DFT results

Q: What does DD-PBE0 on HSE06 geometries give for the Ga-vacancy pair (GaZr–VO) in baddeleyite (zirconium oxide) (charge -2, spin 1/2, on the O site with 3 Zr at a mean 2.09 Å, about C1 symmetry, nucleus: Zr with 7 O at 2.04 to 2.27 Å, 3.46 Å from the atom with the most spin) (remark: hardly checked against measurements for such a metal; much of the isotropic part may be the PAW potential's error; the isotropic part is numerically unsure by about 3 MHz; the orbital term is left out, and may be large; the isotropic part lacks core polarization)?
A: The isotropic component of the ⁹¹Zr hyperfine tensor is -10.3 MHz.

Task: estimate the r2SCAN on HSE06 geometries result for La on Zr's site next to interstitial H in HfZrO4 [Pc] (polar orthorhombic phase, Hf and Zr in alternate (001) planes, charge +1, spin 1/2, about C1 symmetry, nucleus: Zr with 7 O at 2.02 to 2.27 Å, 2.12 Å from the atom with the most spin) (remark: a lower, rearranged state exists; the isotropic part is numerically unsure by about 3 MHz; the isotropic part lacks core polarization; in a test radical the isotropic part was over 25% off the all-electron value).
Answer: isotropic component of the ⁹¹Zr hyperfine tensor 12.8 MHz